Calculated properties

tetragonal Y5Ga2Pb13 (I4/m), non-spin-polarized
functional: r²SCAN
formation energy from the elements: -0.4 eV atom⁻¹

trigonal Sc3ZnB5 (P-3m1)
functional: r²SCAN
formation energy from the elements: -0.8 eV atom⁻¹